Computed values

CuPt-ordered InAs₀.₅Sb₀.₅, substitutional tin on the antimony site, 1 in 7 by DFT (PBEsol) → density of states within about 0.4 eV of the Fermi energy 0.172 states/eV per atom
Ga₆N₃P₂As (P1) by PBEsol+D3(BJ) → density of states within about 0.4 eV of the Fermi energy 0.051 states/eV per atom
Ni₅Au₇AgIn₃ (Amm2), substitutional aluminum on the indium site (next to 10 Au and 2 Ni), 1 in 6 by DFT (PBE) → density of states within about 0.4 eV of the Fermi energy 0.623 states/eV per atom
SnPtSe₄ (P3̄m1), substitutional nitrogen on the selenium site (next to 3 Pt), 1 in 16 by DFT (PBE) → density of states within about 0.4 eV of the Fermi energy 0.253 states/eV per atom
ZrNb₃C₄ (R3̄m), neutral native carbon interstitial, 32-atom cell by DFT (PBEsol) → density of states within about 0.4 eV of the Fermi energy 0.316 states/eV per atom
HfTiSi2 (R-3m) by DFT (r2SCAN) → density of states within about 0.4 eV of the Fermi energy 0.222 states/eV per atom
D023 ZrAl₃, substitutional tantalum on the zirconium site, 25% Ta by DFT (PBEsol) → density of states within about 0.4 eV of the Fermi energy 0.282 states/eV per atom
MgY (P6̄m2), neutral carbon interstitial, 24-atom cell by MS2 (remark: doubtful: the cells may differ in a second way, such as a distortion that only some of them made, so their differences needn't come from the stated change) → density of states within about 0.4 eV of the Fermi energy 1.095 states/eV per atom
ordered SnSSe₀.₂₅Te₀.₇₅ (R3m), neutral tin antisite on the tellurium site, 24-atom cell by DFT (LDA) → density of states within about 0.4 eV of the Fermi energy 0.358 states/eV per atom
Co₃Sn₂S₂ (R3̄m), neutral sulfur antisite on the cobalt site, 28-atom cell by DFT (PBEsol) → density of states within about 0.4 eV of the Fermi energy 0.551 states/eV per atom, spin polarization P close to the Fermi level 10.33 %, total magnetization of the cell 3.368 μB, largest single-site spin moment (m_max) 0.422 μB
Cd₂NF (R3̄m), neutral cadmium-site vacancy, 28-atom cell by DFT (PBEsol) (remark: doubtful) → density of states within about 0.4 eV of the Fermi energy 0.245 states/eV per atom
β-Sn by r2SCAN+SOC → density of states within about 0.4 eV of the Fermi energy 0.434 states/eV per atom
Li (Cmcm) by revPBE → density of states within about 0.4 eV of the Fermi energy 0.465 states/eV per atom
KCu₄S₃ (P4/mmm) by LAK → density of states within about 0.4 eV of the Fermi energy 0.508 states/eV per atom
Ti₂TaAlC₂ (P6₃mc) by AM05 → density of states within about 0.4 eV of the Fermi energy 0.323 states/eV per atom
HfZrMo4 (F-43m), neutral Mo-on-Hf antisite, 24-atom cell by AM05 → density of states within about 0.4 eV of the Fermi energy 0.679 states/eV per atom
As₂CrO₆ (P3̄1m) by DFT (r2SCAN) → density of states within about 0.4 eV of the Fermi energy 0.249 states/eV per atom, spin polarization P close to the Fermi level 74.22 %, largest single-site spin moment (m_max) 3.522 μB
ordered Hf₀.₆Zr₀.₄N (C2/m), neutral nitrogen-site vacancy (site 1 of 3), 30-atom cell by DFT (PBEsol) → density of states within about 0.4 eV of the Fermi energy 0.301 states/eV per atom
anti-Th3P4-type La₄Sb₃ by DFT (r2SCAN) (remark: doubtful) → density of states within about 0.4 eV of the Fermi energy 0.914 states/eV per atom
YB₄ (P4/mbm) by DFT (r2SCAN) → density of states within about 0.4 eV of the Fermi energy 0.106 states/eV per atom
NbWC₂ (P4/mmm) by DFT (PBEsol) → density of states within about 0.4 eV of the Fermi energy 0.403 states/eV per atom, modulus of rigidity (Hill average) 222.1 GPa, Hill-averaged Young's modulus 551.7 GPa, ΔH_mix relative to NbC (Fm3̄m) and WC (Fm3̄m) -16.43 meV per atom
Si2GeC (P-4m2), neutral C vacancy, 32-atom cell by GFN1-xTB (tight binding) → density of states within about 0.4 eV of the Fermi energy 0.266 states/eV per atom
pyrite-type PdAs₂, neutral palladium antisite on the arsenic site, 24-atom cell by DFT (r2SCAN) → density of states within about 0.4 eV of the Fermi energy 0.243 states/eV per atom
ScCu₂N₂I (P6̄m2), neutral scandium-site vacancy, 24-atom cell by DFT (LDA) (remark: doubtful: a reported test of magnetic order or of stability may not show what is said of it) → density of states within about 0.4 eV of the Fermi energy 0.538 states/eV per atom
Pt₃SSe₅ (P3m1), substitutional phosphorus on the sulfur site, 1 in 4 by PBE+D3(BJ) → density of states within about 0.4 eV of the Fermi energy 0.233 states/eV per atom
HfZrTiN₃ (P3m1), neutral titanium-site vacancy, 24-atom cell by PW91 → density of states within about 0.4 eV of the Fermi energy 0.296 states/eV per atom
NbWS₄, substitutional phosphorus on the sulfur site (next to 1 Nb and 2 W) in a sheet, 6.25% P by GFN1-xTB (tight binding) → density of states within about 0.4 eV of the Fermi energy 0.642 states/eV per atom
Zr₄ZnGeC₂ (P6̄m2), neutral zinc-site vacancy, 32-atom cell by DFT (PBE) → density of states within about 0.4 eV of the Fermi energy 0.513 states/eV per atom
TiNbC₂ (R3̄m) by DFT (PBEsol) → density of states within about 0.4 eV of the Fermi energy 0.319 states/eV per atom
cubic ZrN, substitutional hafnium on the zirconium site, 1 in 16 by DFT (PBE) → density of states within about 0.4 eV of the Fermi energy 0.322 states/eV per atom
ordered W₀.₅Mo₀.₅S₂ (Cmmm) by revPBE → density of states within about 0.4 eV of the Fermi energy 0.612 states/eV per atom
ordered W₀.₅Mo₀.₅N (P3m1), under -1.6% of biaxial strain in the (0001) plane by r2SCAN+rVV10 → density of states within about 0.4 eV of the Fermi energy 0.339 states/eV per atom